Computed values

When a surface O atom (bonded to Zn and Ga, and to O of the adsorbate; 0.5 Å below the adsorbate-free surface's top heavy atom) beside adsorbed atomic O on a-InGaZnO4 with OH coverage of 6.9 nm⁻² (coverage 0.86 per nm²) is calculated with r²SCAN+rVV10 (remark: one small patch, and a learned potential made the glass; the surface is metastable, as it has a lower form; a bond of the surface opens), the bonded O–Zn distance is 1.91 Å, the bonded O–Ga distance is 1.97 Å and the bond length from surface O to adsorbate O is 1.49 Å. When the reaction O-H* + (O)2Si(OEt)2* → (O)3Si(OEt)* + EtOH (later ligand exchange; following O-H* + Si(OEt)4 → O-Si(OEt)3* + EtOH and then O-H* + O-Si(OEt)3* → (O)2Si(OEt)2* + EtOH; the grafted Si is bonded to two O of the surface) on a-SiO2 surface, OH coverage 4.1 nm⁻² (1.45 nm² cell) is calculated with transition-state theory on RPBE//r²SCAN+rVV10 (remark: r2SCAN+rVV10 missed its lab check on barriers; may be largely strain; one patch of a glass that a learned potential made), the log10(k/s⁻¹) at 100 °C is -14.9, the log10(k/s⁻¹) at 200 °C is -9.1, the log10(k/s⁻¹) at 300 °C is -5.3 and the log10(k/s⁻¹) at 400 °C is -2.7. When the elementary reaction Ru(acac)3(ads) → Ru(CH3C(O)CHC(CH2)O)(acac)2(ads) + H(ads) on the Ru(10-15) surface (acac: acetylacetonate) is calculated with RPBE//rev-vdW-DF2, the barrier height from the adsorbed reactant to the transition state is 0.73 eV and the energy of the activated complex relative to the reactant in the gas phase is -0.71 eV. We ran r²SCAN+rVV10 on polar orthorhombic (Pca21) Hf0.5Zr0.5O2 with uncompensated vacancies on 3.12% of the O sites (stress-free, one quasi-random Hf16Zr16O62 cell, lowest unconstrained path found for polarization reversal in 32 formula units) (remark: not checked against measurements; a path that begins at a vacancy wasn't tried) and found that its polarization reversal barrier is 52.1 meV per formula unit. We ran PBE0-D3(BJ) on gaseous MoOI2 and found that its μ is 0.22 D, its HOMO eigenvalue is -7.08 eV, its calculated energy gap between the HOMO and LUMO is 3.63 eV, its zero-point vibrational energy (ZPVE) is 11.1 kJ mol⁻¹ and its standard molar entropy at 298 K is 372 J/(mol K). We ran RPBE ΔSCF on r²SCAN+rVV10 geometries on a C atom (bonded to 3 H and C) of intact adsorbed MeCHO on clean TiN(100) slab (coverage 0.86 per nm²) (remark: its lab check passed, but had no case like this; the hole is probably overscreened in this small cell) and found that its binding energy Eb of the carbon 1s level with respect to the Fermi energy after calibration to one experimental line is 284.97 eV. We ran one-shot HSE06 on r²SCAN+rVV10 orbitals and geometries on a slab model of the tetragonal HfO2 (100) surface (P42/nmc, free-standing, 8 cation layers) (indexed on a 3.6 × 3.6 × 5.2 Å cell, in-plane lattice relaxed, with areas as cut, bare) (remark: not checked against measurements) and found that its polymorph energy of the bulk from which the slab was cut, measured from the monoclinic (P21/c) bulk is 155.5 meV per cation. We ran PBEsol on HSE06 geometries on a vacancy of Al in wurtzite AlN (space group P63mc) (charge -2, spin 1/2, about Cs symmetry, nucleus: Al with 4 N at 1.88 to 1.90 Å, 4.62 Å from the atom with the most spin, mean of 2 alike) (remark: the sign means little, as η is near 1) and found that its ²⁷Al quadrupolar coupling constant is 1.91 MHz. We ran harmonic transition-state theory on r²SCAN+rVV10//rev-vdW-DF2 on the loss of one Br atom from adsorbed MoOBr to the Mo(110) surface, leaving MoO* and Br* (remark: the same calculation in rev-vdW-DF2 missed its lab check on barriers) and found that its log10 k_fwd (s⁻¹) at 200 °C is 9.5, its log10 k_fwd (s⁻¹) at 300 °C is 10.1, its log10 k_fwd (s⁻¹) at 400 °C is 10.5 and its log10 of the reverse rate constant in s⁻¹ at 300 °C, per site at unit coverages is 10.8. We ran scalar-relativistic LDA on the Zr + Hg system (two neutral atoms in free space) (lowest electronic state found, head-on collision, by centre-of-mass energy) (remark: not checked against measurements) and found that its minimum approach distance at an energy of 1000 eV is 0.730 Å and its minimum approach distance at an energy of 3000 eV is 0.532 Å. When the band of the bend of SiH bonded to three Si (4 modes per cell) at the reacting site before the step Si-H* + HfI4 → Si-HfI3* + HI on hydrogen-terminated silicon (100)-(2×1) with one hydrogen atom at each end of every dimer (1.2 nm² cell) is calculated with PBEsol, the intensity-weighted average harmonic wavenumber is 583 1/cm. We ran transition-state theory on rev-vdW-DF2//r²SCAN+rVV10 on the etch step *NH + HCl(g) → Cl (on 1 Ga) + *NH-H (HCl splitting its H-Cl bond) on GaN(10-10) surface with one terminal Ga-F bond per top-layer Ga and one terminal N-H bond per top-layer N (0.99 nm² cell) (remark: not checked against measurements) and found that its log₁₀ of the barrier-crossing rate (s⁻¹ per free site) from the gas phase at 25 °C and 1 Torr is -22.3, its log₁₀ of the barrier-crossing rate (s⁻¹ per free site) from the gas phase at 250 °C and 1 Torr is -11.8, its log₁₀ of the barrier-crossing rate (s⁻¹ per free site) from the gas phase at 600 °C and 1 Torr is -6.0, its log₁₀ of the surface reaction rate constant k (s⁻¹) from the adsorbed state at 25 °C is -19.6, its log₁₀ of the surface reaction rate constant k (s⁻¹) from the adsorbed state at 250 °C is -6.3 and its log₁₀ of the surface reaction rate constant k (s⁻¹) from the adsorbed state at 600 °C is 0.8.